Computed values

Formula  System  Theory  Remark  Initial-state In 1s binding-energy shift (relative to its element's mean in the defect-free film) [eV]  Initial-state In 1s binding-energy shift (relative to the same atom without the defect) [eV]
amorphous InGaZnO4 generated with a cooling rate of 3 K/ps  In atom (bonded to 5 O and 1 H; to 6 O without the defect; 1.96 Å from the defect) at an O vacancy holding two H (charge +2; as one H on metal and a hydroxyl; the missing O was bonded to 2 In and 1 Zn; nearest metals In at 2.1 Å, Zn at 2.1 Å, In at 2.2 Å, Ga at 2.9 Å and Zn at 3.4 Å)  r²SCAN  not checked against measurements; a learned potential made the glass; without the cell's charged background, about 0.2 eV higher per unit of positive charge; with the core hole its sign may differ  0.65  0.56